| compound | functional | energy above the quartz form [kJ/mol per T] |
|---|---|---|
| ATS-SiO₂ (380 K, 1 bar) | PBE-D3(BJ) | 10.2 |